DFT results

RPBE predicts that a single Ti adatom at a square-microfacet (A-type) step on the Zr(0001) surface (remark: the same calculation in r2SCAN+rVV10 missed its lab check on barriers; functionals disagree on its spin; the slab's magnetism may be an artefact) has a barrier for descending the step by a hop, from its upper edge of 0.547 eV and a barrier for descending the step by exchange, from its upper edge of 0.383 eV.

RPBE predicts that a single Al adatom at a B step (with a triangular microfacet), with Ni in every second site of its edge, of Al(111) (remark: the same calculation in r2SCAN+rVV10 missed its lab check on barriers; the adatom is metastable, as it's lower once it enters or rearranges the surface; probably depends on the cell's size; the clean slab's structure differs between functionals; the added element's arrangement is assumed) has a barrier for descending the step by a hop, from its upper edge of 0.157 eV and a barrier for descending the step by exchange, from its upper edge of 0.157 eV.